| Crystal | Case | Theory | Remark | Ea (from the adsorbed state) [eV] | Saddle-point energy relative to the separated-reactant asymptote [eV] | Activation energy of the reverse reaction [eV] |
|---|---|---|---|---|---|---|
| α-quartz SiO2(0001) with 9.7 geminal silanols per nm² | etch step (*O)2SiCl2 + HF(g) → (*O)SiCl2F + *OH (HF breaking the Si-O back bond), 1.44 nm² cell | HSE06-D3(BJ)//r2SCAN+rVV10 with a CCSD(T) cluster correction | r2SCAN+rVV10 missed its lab check on barriers | 1.76 | 1.34 | 1.18 |